[PBEsol on r²SCAN geometries] Ru2Al3 [I4/mmm], Cr impurity, chemical potentials bounded by the elemental phases or spontaneous vacancy formation, competing compounds not considered (remark: the same calculation in r2SCAN missed its lab check; this route is in doubt): equilibrium activation energy Q for diffusion via Ru vacancies in the Ru-rich limit, measured from its lowest-energy site = 6.50 eV, activation energy for Al-vacancy-mediated diffusion at equilibrium under Ru-rich conditions, referenced to the most stable site = 2.63 eV, activation energy for Ru-vacancy-mediated diffusion at equilibrium under Al-rich conditions, referenced to the most stable site = 3.83 eV, equilibrium activation energy Q for diffusion via Al vacancies in the Al-rich limit, measured from its lowest-energy site = 5.55 eV